{"formula": "Cmcm NiB(111) on F-43m AlP(110)", "xc": "r²SCAN+rVV10", "remark": "this method failed a lab check: work of separation", "interface separation energy [J/m2]": 1.60}
{"formula": "orthorhombic K2PtS2(001) deposited on triclinic HfZrO4(001) [baddeleyite (001)]", "xc": "r²SCAN+rVV10", "interface separation energy [J/m2]": 0.568, "shortest nearest-neighbour distance across the interface [angstrom]": 2.58, "interface dipole potential [eV]": -2.49}